* cubic CaYTe2 [Fd-3m]: r2SCAN meta-GGA shear modulus 30 GPa, Young's modulus 76 GPa
* hexagonal magnesia [P6_3/mmc]: r2SCAN meta-GGA shear modulus 131 GPa, Young's modulus 311 GPa [experiment: MgO (cubic, Fm-3m): Young's modulus = 320 GPa; MgO (periclase, Fm-3m): shear modulus = 131 GPa (298 K, VRH aggregate from single-crystal moduli)]
* K4Ca4Mn8Sn3Sb5 [P4mm]: r2SCAN meta-GGA shear modulus 21 GPa, Young's modulus 51 GPa
* rhombohedral Ac4AsS3 [R-3m]: r2SCAN meta-GGA shear modulus 39 GPa, Young's modulus 99 GPa
* tetragonal LiZn2GaO4 [I-42m]: r2SCAN meta-GGA shear modulus 45 GPa, Young's modulus 119 GPa
* Mn8InSn3S16 [Pmmm]: r2SCAN meta-GGA shear modulus 37 GPa, Young's modulus 92 GPa
* orthorhombic yttrium(III) sulfide [Pnma]: r2SCAN meta-GGA shear modulus 45 GPa, Young's modulus 113 GPa
* tetragonal RbBa2Bi2O7 [I4/mmm]: r2SCAN meta-GGA shear modulus 54 GPa, Young's modulus 137 GPa
* orthorhombic LaBiO2Te [Cmcm]: r2SCAN+rVV10 shear modulus 40 GPa, Young's modulus 102 GPa
* orthorhombic chromium orthovanadate [Cmmm]: r2SCAN meta-GGA shear modulus 115 GPa, Young's modulus 300 GPa
* CdIn2SnP4 [P-42m]: r2SCAN+rVV10 shear modulus 32 GPa, Young's modulus 84 GPa
* trigonal Mg6Ti3C2O7 [P-3m1]: r2SCAN meta-GGA shear modulus 138 GPa, Young's modulus 333 GPa
* KMgH3 [Pm-3m]: r2SCAN+rVV10 shear modulus 36 GPa, Young's modulus 82 GPa
* trigonal Sc2HfN3 [P-3m1]: r2SCAN meta-GGA shear modulus 181 GPa, Young's modulus 431 GPa
* monoclinic Cs5ScWO4(BO3)2 [P2_1]: r2SCAN meta-GGA shear modulus 6 GPa, Young's modulus 16 GPa
* Zr2BSe [R-3m]: r2SCAN meta-GGA shear modulus 94 GPa, Young's modulus 229 GPa
* cubic Mg3NiO4 [Pm-3m]: r2SCAN+U shear modulus 129 GPa, Young's modulus 310 GPa
* cubic MgZr3C [Pm-3m]: r2SCAN meta-GGA shear modulus 89 GPa, Young's modulus 216 GPa
* Er5Si3 [P63/mcm]: r2SCAN+rVV10 shear modulus 63 GPa, Young's modulus 151 GPa
* hexagonal HfRuSi [P-62m]: r2SCAN meta-GGA shear modulus 116 GPa, Young's modulus 295 GPa
* trigonal FeCoGa [P-3m1]: r2SCAN meta-GGA shear modulus 48 GPa, Young's modulus 131 GPa
* Sr21La6O26 [Immm]: r2SCAN meta-GGA shear modulus 57 GPa, Young's modulus 142 GPa
* SrPb4Se5 [I4/mmm]: r2SCAN+rVV10 shear modulus 29 GPa, Young's modulus 74 GPa
* monoclinic K2InGaSn4 [P2_1]: r2SCAN+rVV10 shear modulus 28 GPa, Young's modulus 68 GPa